| Compound | System | Functional | Remark | Result |
|---|---|---|---|---|
| amorphous SiO2 with 4.1 OH per nm² | etch step (*O)SiF3 + HF(g) → *OH + SiF4(g) (HF breaking the last Si-O back bond; once the site has reacted with 2 HF), at a site where one Si atom starts bonded to F at 1.57, F at 1.57, F at 1.57, O at 1.59 Å, 1.45 nm² cell | rev-vdW-DF2//r2SCAN+rVV10 | not checked against measurements; one patch of a glass that a learned potential made; one site of one small amorphous model; the surface is metastable, as it has a lower form | adsorption energy before reaction (negative if bound) -0.74 eV; reaction energy (from the separated reactants to the separated products) 0.02 eV; reaction energy (from the separated reactants to the separated products, at the best site found) -0.11 eV; reaction energy (from the separated reactants to the adsorbed products, before desorption) -0.24 eV |
| Si0.5Ge0.5(100)-(2×1) with one Cl per dimer atom | etch step (*Si)GeCl3 + HCl(g) → *SiH + GeCl4(g) (HCl breaking the last Ge-Si back bond; once the site has reacted with 2 Cl2), at a site where one Ge atom starts bonded to Cl at 2.17, Cl at 2.17, Cl at 2.17, Si at 2.52 Å, 1.22 nm² cell | RPBE//r2SCAN+rVV10 | not checked against measurements; includes the strain of a crowded layer; one random arrangement of the alloy | adsorption energy before reaction (negative if bound) 0.04 eV; reaction energy (from the separated reactants to the separated products) -3.26 eV; reaction energy (from the separated reactants to the adsorbed products, before desorption) -3.03 eV; desorption energy of the gaseous product -0.23 eV |
| β-Ga2O3(010), hydroxylated, terminal OH 5.8 nm⁻², bridging OH 5.8 nm⁻² | reaction O-H* + Hf(NEtMe)4 → O-Hf(NEtMe)3* + HNEtMe (first ligand exchange), 1.37 nm² cell | RPBE//r2SCAN+rVV10 | not checked against measurements | adsorption energy before reaction (negative if bound) 1.16 eV; reaction energy (from the separated reactants to the separated products) -0.22 eV; reaction energy (from the separated reactants to the separated products, at the best site found) -0.13 eV; reaction energy (from the separated reactants to the adsorbed products, before desorption) 0.67 eV; desorption energy of the gaseous product -0.88 eV |
| hydrogen-passivated (2×1) reconstruction of the silicon (001) surface, outside the reaction site | reaction Si2H6(g) → SiH3* + SiH3* (dissociative adsorption; SiH3 goes to the Si atom and SiH3 to the Sn atom) at the two atoms of one dimer (bare Si and bare Sn), 2.36 nm² cell | HSE06-D3(BJ)//r2SCAN+rVV10 with a CCSD(T) cluster correction | not checked against measurements | adsorption energy before reaction (negative if bound) -0.56 eV |
| 4H-SiC (0001) surface with the remaining sites H-covered | reaction C3H8(g) → CH(CH3)2* + H* (dissociative adsorption) at two neighbouring top atoms (bare Si and bare Si), 0.98 nm² cell | r2SCAN+rVV10 | not checked against measurements; its electronic state is in doubt | adsorption energy before reaction (negative if bound) -0.24 eV; reaction energy (from the separated reactants to the product) -2.36 eV |
| clean Si(001)-2×1 with +3.0% in-plane biaxial strain | reaction SiHCl3(g) → SiHCl2* + Cl* (dissociative adsorption; the two halves go to the two atoms of one dimer) at whichever two nearby dimer atoms give the lowest path (bare Si and bare Si), 2.51 nm² cell | r2SCAN+rVV10 | not checked against measurements | adsorption energy before reaction (negative if bound) -0.39 eV; reaction energy (from the separated reactants to the product) -2.49 eV |
| H-Ge(110) surface with each top Ge atom singly terminated | etch step (*Ge)(*GeH)2GeF + HCl(g) → (*Ge)(*GeH)GeClF + *GeH2 (HCl breaking the Ge-Ge chain bond), 1.36 nm² cell | HSE06-D3(BJ)//r2SCAN+rVV10 | not checked against measurements | adsorption energy before reaction (negative if bound) -0.34 eV; reaction energy (from the separated reactants to the product) 0.35 eV |
| bare wurtzite ZnO(10-10) | ligand transfer O* + SiF4 → O-SiF3* + F*, which hands F to a top Zn atom (originally bonded to 3 O), 1.34 nm² cell | r2SCAN+rVV10 | not checked against measurements | adsorption energy before reaction (negative if bound) -1.91 eV; reaction energy (from the separated reactants to the product) -1.45 eV |
| β-Si3N4(0001) with 6.0 surface NH2 and 6.0 surface NH species per square nanometre | reaction Hf-N-H* + SiH2Cl2 → Hf-N-SiH2Cl* + HCl (next cycle's ligand exchange; following N-H* + HfCl4 → N-HfCl3* + HCl and then N-HfCl3* + NH3 → N-HfCl2(NH2)* + HCl and then N-HfCl2(NH2)* + NH3 → N-HfCl(NH2)2* + HCl and then N-HfCl(NH2)2* + NH3 → N-Hf(NH2)3* + HCl; the grafted Hf is bonded to one N and two NH2 of the surface), 1.50 nm² cell | HSE06-D3(BJ)//r2SCAN+rVV10 | not checked against measurements | adsorption energy before reaction (negative if bound) -1.90 eV; reaction energy (from the separated reactants to the separated products, at the best site found) -0.51 eV |
| bare zinc-blende ZnS(110) | etch step HBr(g) → Br (on 1 Zn) + H (on 1 S) (HBr splitting its H-Br bond, starting over Zn and S), 1.22 nm² cell | HSE06-D3(BJ)//r2SCAN+rVV10 | not checked against measurements | adsorption energy before reaction (negative if bound) -0.47 eV; reaction energy (from the separated reactants to the product) -0.72 eV |
| bare copper (111) facet | etch step CHF3(g) → CHF2 (on 1 Cu) + F (on 3 Cu) (CHF3 breaking its C-F bond), 0.88 nm² cell | RPBE//r2SCAN+rVV10 | not checked against measurements | adsorption energy before reaction (negative if bound) 0.15 eV; reaction energy (from the separated reactants to the product) 1.25 eV |
| non-crystalline InGaZnO4 with 6.9 surface OH per nm² | reaction O-GaMe2* + H2O → O-GaMe(OH)* + CH4 (co-reactant's ligand exchange; following O-H* + GaMe3 → O-GaMe2* + CH4; the grafted Ga is bonded to two O of the surface), 1.16 nm² cell | ωB97M-V//r2SCAN+rVV10 | not checked against measurements; one patch of a glass that a learned potential made | adsorption energy before reaction (negative if bound) -0.94 eV; reaction energy (from the separated reactants to the separated products, at the best site found) -1.28 eV |